Calculated properties

0.25 ML O(hcp)/Ru(0001)-(2×2), surface Ru atom (bonded to 9 Ru, and to Cl of the adsorbate; 1.2 Å below the adsorbate-free surface's top heavy atom; one of 3 alike) beside reacted SiMeCl3 (split into CH3ClSi (on O and Ru) and 2 × Cl (on Ru)), 0.99 nm⁻² coverage
functional: r²SCAN+rVV10
remark: other products may be lower
shortest bond length Ru-Ru: 2.57 Å
longest bond length Ru-Ru: 2.72 Å
bond length Ru-Cl (to the adsorbate): 2.45 Å